Simulation summary

Task: estimate the r2SCAN result for cubic trivanadium silicide(1 1 0) (terminated by a half-occupied layer of V over V and Si).
Answer: surface energy σ 2.73 J/m2

Q: What does r²SCAN+U give for the (110) surface of CrVO4-type TiPO4 (Cmcm) (ending in P over O)?
A: The surface energy σ is 1.28 J/m2.